First-principles data

| compound | space group | case | method | remark | result |
|---|---|---|---|---|---|
| 3C-silicon carbide | F-43m | Ba_{C} | HSE06 | - | (4+/3+) thermodynamic transition level above the valence band edge 0.82 eV; (4+/3+) thermodynamic transition level below the conduction band edge 1.41 eV; (3+/2+) thermodynamic transition level above the valence band edge 1.09 eV; (3+/2+) thermodynamic transition level below the conduction band edge 1.14 eV |
| aqueous cleavage of the B-O bond of [B(OH)3-OSiH3]⁻ (a cluster model of borosilicate glass) by H3PO4 | - | 3 additional explicit water molecules, 1 M etchant, dissociative pathway | PBE0-D3(BJ)/SMD//B3LYP-D4 | this method missed its lab check | G(reactant complex) − G(separated reactants) at 25 °C -20.2 kJ mol⁻¹; Gibbs energy of the first transition state relative to the separated reactants (B-O breaks, 25 °C) -1.2 kJ/mol; Gibbs free energy of the intermediate (bond cleaved, nothing in its place) relative to the separated reactants at 25 °C -47.0 kJ mol⁻¹; G_rel(TS2) at 25 °C (B–O bond making, isolated reactants = 0) -3.8 kJ mol⁻¹; ΔG(separated reactants → product complex) at 25 °C -13.5 kJ mol⁻¹ |